DFT results

Formula; Space group; Case; Method; Remark; Result
extra Sn atom in amorphous fluorosilicate glass (SiOF) with 7% F; -; charge 0 e, most stable site in each amorphous cell, cell-averaged; DFT-r2SCAN; the glass is a bond-switching model; "Bader charge of Sn 1.06 e; net spin moment 0 μB"
W (110), bare; -; "reaction Hf(NEtMe)4 → Hf(NEtMe)3* + NEtMe* (Hf(NEtMe)4 = tetrakis(ethylmethylamido)hafnium) at a full inhibitor layer of ethanol (bound by EtOH → C2H5O* + ½ H2; 6.7 per nm²), less one molecule per cell,, A = 1.48 nm², P = 10 Pa"; transition-state theory on rev-vdW-DF2//r2SCAN+rVV10; "not checked against measurements; a higher saddle may lie on the way; from a constrained structure, not a true saddle; the reference layer relaxed to a lower form; with estimated vibrations"; log10 of the rate constant of the reaction from the adsorbed state in s⁻¹ (250 °C) -25.9
bond scission of adsorbed CH₂CCH that gives CHCCH* and H* on copper (111); -; -; rev-vdW-DF2; not checked against measurements; reaction energy (each species adsorbed separately) 0.58 eV
Ru (0001), bare; -; "tris(dimethylamino)silane adsorbed on a full inhibitor layer of aniline (bound by aniline → C6H6N* + ½ H2; 1.9 per nm²), 1.57 nm² supercell"; transition-state theory on r2SCAN+rVV10; "not checked against measurements; with estimated vibrations"; "Arrhenius activation energy of molecular desorption (250 °C) 0.87 eV; log10 of the prefactor of molecular desorption in s⁻¹ (250 °C) 18.3; log10 of the rate constant of molecular desorption in s⁻¹ (150 °C) 8.0; log10 of the rate constant of molecular desorption in s⁻¹ (250 °C) 10.0; log10 of the rate constant of molecular desorption in s⁻¹ (350 °C) 11.3"
the gas-phase dissociative ionization e⁻ + HfH(NMe2) → Hf(NMe2) + H⁺ + 2 e⁻; -; -; PBE0-D3(BJ)//ωB97X-D3(BJ); "not checked against measurements; the spin-orbit correction may lower a closed shell slightly too much"; thermochemical threshold energy at 0 K 16.49 eV
Si₂N₂O; Cmc2₁; N_O defect, charge +1, spin 1, about Cs symmetry, nucleus: N with 3 Si at 1.69 to 1.74 Å, 2.79 Å from the atom with the most spin, mean of 2 alike; DFT-HSE06; HSE06, which gave the structure, may spread the hole too far; net p spin on the atom (in its PAW sphere) 0.038 electrons
gas-phase dissociative ionization e⁻ + ZrCp(OH) → ZrCp⁺ + OH + 2 e⁻; -; -; ωB97M-V//ωB97X-D3(BJ); not checked against measurements; thermochemical threshold energy at 0 K 11.02 eV
Ge-Si bond oxidation in an aqueous medium with H₂O₂ as the oxidizing agent (SiGe represented by a Ge(SiH₃)(OH)₂-SiH₃ cluster); -; 3 additional explicit water molecules, 1 M etchant, stepwise oxidation; r2SCAN-D4/SMD//B3LYP-D4; this method missed its lab check; Gibbs energy of the product complex relative to the separated reactants (25 °C) -438.1 kJ/mol
C11b MoSi₂ (323) twin boundary; -; -; DFT-r2SCAN; not checked against measurements; work of separation 3.33 J/m²
thermal ALD of Mo on Mo(110) from MoH2Cp2, then O2; -; doses: 10 Pa for 2 s then 100 Pa for 10 s, with 5 s purges; a mean-field microkinetic model on r2SCAN+rVV10//rev-vdW-DF2 (worse than guessing on published processes); "this model missed its lab check; the model has no sink for the precursor's carbon, so any that stays limits growth; saturation is unsure, as dense layers rebuild the surface; no growth of Mo, with solid MoO2 favoured; that may be false, as this functional puts deposition too far uphill"; "net Mo growth per cycle (100 °C) 0.00 atoms/nm²; net Mo growth per cycle (200 °C) 0.00 atoms/nm²"
methylated a-SiO₂ slab modeling SiOCH, bearing 2.8 Si-CH₃ groups and 1.4 OH groups per nm²; -; "reaction O-H* + RuCpEt(CO)2 → O-Ru(C5H5)(CO)2* + C2H6 (RuCpEt(CO)2 = dicarbonyl(cyclopentadienyl)(ethyl)ruthenium) at a full inhibitor layer of acetic acid (bound by AcOH + OH* → C2H3O2* + H2O; 0.7 per nm²), A = 1.45 nm², P = 10 Pa"; transition-state theory on r2SCAN+rVV10; "not checked against measurements; one patch of a glass that a learned potential made; the slab may have a lower form; with estimated vibrations"; "log10 of the net rate per site in s⁻¹, ignoring competing reactions (150 °C) -22.0; log10 of the net rate per site in s⁻¹, ignoring competing reactions (250 °C) -18.0; log10 of the net rate per site in s⁻¹, ignoring competing reactions (350 °C) -15.3"
Si(100)(2×1) with 0.5 ML OH and 0.5 ML H paired on each dimer, with OH confined to one side of the row; -; "C atom (in C3H7O; bonded to 3 H and C; one of 2 alike) of reacted acetone (turned into C3H7O (with H from the slab, on Si)), surface concentration Γ = 0.85 nm⁻²"; r2SCAN on r2SCAN+rVV10 geometries; other products may be lower; "Bader charge of C (ground state) 0.06 e; Bader charge of C (with the core hole, counting its charge) -1.08 e; adsorbate's gain of Bader electrons with the core hole (which overstates the charge transfer) 0.12"